an extra Ir atom in densified amorphous SiO2, charge +2, mean over cells' lowest sites by r2SCAN (remark: the glass is a bond-switching model) → Bader charge of Ir 1.10 e, net spin moment 1 μB
Ir(111), with a quarter layer of O in fcc hollows (2×2), surface Ir atom (bonded to 9 Ir, and to Br of the adsorbate; 1.2 Å below the adsorbate-free surface's top heavy atom; one of 2 alike) beside intact adsorbed SiBr4, coverage 0.98 per nm² by r2SCAN on r2SCAN+rVV10 geometries (remark: at best metastable, as a reacted form is lower) → Bader charge of Ir (ground state) 0.03 e, Bader charge of Ir (with the core hole, counting its charge) -0.13 e
single interstitial Ir atom in a-SiOCN:H with 11% H, q = 0, ensemble mean over amorphous models, lowest-energy site in each by r2SCAN (remark: the glass is a bond-switching model) → Bader charge of Ir -0.61 e, net spin moment 1 μB
zirconium(III) nitride (Fm-3m, #225), interstitial iridium (Ir<sub>i</sub>) diffusion by r2SCAN → Bader charge of Ir (in the lowest state) -1.52 e, magnetic moment of Ir (in the lowest state) 0 μB, relaxation volume (in the lowest state) 27.3 Å³, shortest Ir-N distance (in the lowest state) 1.98 Å, shortest Ir-Zr distance (in the lowest state) 2.42 Å
zirconium(IV) carbide (Fm-3m, #225), interstitial iridium (Ir<sub>i</sub>) diffusion by r2SCAN → Bader charge of Ir (at the transition state) -0.44 e, magnetic moment of Ir (at the transition state) 0 μB, relaxation volume (at the transition state) 25.7 Å³, shortest Ir-C distance (at the transition state) 1.95 Å, shortest Ir-Zr distance (at the transition state) 2.20 Å
single interstitial Ir atom in a-Hf<sub>2</sub>Si<sub>2</sub>O<sub>5</sub>N<sub>2</sub>, charge q = 0, average of all cells by r2SCAN (remark: a learned potential made the glass) → Bader charge of Ir (at the start of migration) -0.20 e, net spin moment (at the start of migration) 1 μB, distance from Ir to its nearest atom (at the start of migration) 2.07 Å, strain energy of the glass (at the start of migration) 2.23 eV
extra Ir atom in OSG (SiCOH) with a CH3:Si ratio of 1:3, charge q = 0, average of all cells by r2SCAN (remark: the glass is a bond-switching model) → Bader charge of Ir (at the transition state of migration) 0.04 e, net spin moment (at the transition state of migration) 1 μB, distance from Ir to its nearest atom (at the transition state of migration) 1.81 Å, strain energy of the glass (at the transition state of migration) 5.08 eV
wolfram (Pm-3n, #223), substitutional iridium (IrW), most stable of the symmetry-inequivalent sites by r2SCAN → Bader charge of Ir -1.58 e, magnetic moment of Ir 0 μB, relaxation volume -2.6 Å³, shortest Ir-W distance 2.82 Å
single interstitial Ir atom in a-GeO<sub>2</sub>, q = +2, ensemble mean over amorphous models, lowest-energy site in each by r2SCAN (remark: a learned potential made the glass) → Bader charge of Ir 1.14 e, net spin moment 1 μB